When the (10-11) surface of Zr5Sn3Si (P63/mcm) (ending in Sn over Zr) is calculated with r²SCAN, the WF is 3.85 eV.
When the (010) surface of Ag₂CdSSnTe₃ (Cm) (CdSnTeS termination above Ag) is calculated with r2SCAN+rVV10, the WF is 5.26 eV.
When the (110) surface of CuPd₃Sc₄ (P4/mmm) (CuPd3Sc4 termination above CuPd3Sc4) is calculated with r²SCAN, the WF is 3.58 eV.
When the (0001) surface of ordered HgTe₀.₈Se₀.₂ (R3m) (Hg termination above Se) is calculated with r2SCAN+rVV10, the WF is 3.81 eV.